Calculations on the Σ41 (540)[001] symmetric tilt grain boundary in fcc Al with r²SCAN yield a distance from the center of the largest interstitial hole to the nearest nucleus of 2.27 Å.

Calculations on the Σ59(7-13)[11-2] symmetric tilt GB in fcc Cu with r²SCAN yield a distance from the center of the largest interstitial hole to the nearest nucleus of 2.11 Å.

With r²SCAN, we obtain for the Σ7 (111) twist grain boundary in diamond-cubic C a distance from the center of the largest interstitial hole to the nearest nucleus of 1.69 Å.